Calculated properties

According to hybrid DFT (HSE06), a (110)-oriented tetragonal LaPtAs surface in I41md (film thickness 4.5 Å) has a calculated band gap of 0.00 eV.
According to r2SCAN+SOC, cubic YNp3H8 in Pm-3m (remark: doubtful: it includes the strain energy of another functional's geometry) has an energy relative to the composition-weighted average of NpH2 and YH2 in their Fm-3m forms of -13.73 meV atom⁻¹.